1. ZnIn₂SnP₄ (#25): PET-OMat-S (machine-learned potential) mean atomic volume 24.9 Å³/atom